Calculated properties

monoclinic VCa2AsO7 in Cm, no. 8; r²SCAN+D3(BJ); static k value 8.3
trigonal AlGa5N4As2 in P3m1, no. 156; DFT-r2SCAN (remark: without LO-TO splitting); highest phonon wavenumber at q = 0 (without LO–TO splitting) 640 1/cm
In3GaAs4 in Pmm2; PET-OMAD-S+D3(BJ) (machine-learned potential); atomic volume 26.0 Å³/atom
monoclinic Cd3MgSeTe3 in Pm, no. 6; TASK; m_e* 0.18 m0
orthorhombic Zn2MgS2Te in Imm2, no. 44; DFT (LDA); m_e* 0.15 m0
orthorhombic Mo4RuNb in Cmmm, no. 65; DFT-HSE06; formation energy from the elements 0.03 eV atom⁻¹
rhombohedral Al4ZnP4S in R3m, no. 160; MACE-MPA-0 (machine-learned potential); bulk modulus 88 GPa
rhombohedral CuCa2O2I in R-3m, no. 166; MGGAC; m_e* 1.01 m0